Calculated properties

* CdMg₃ZnO₅ in P1: HSE06 (remark: doubtful: it includes the strain energy of another functional's geometry) excess enthalpy over a mechanical mixture of I-4 CdZn₄O₅ and I-4 CdMg₄O₅ -4.454 meV/atom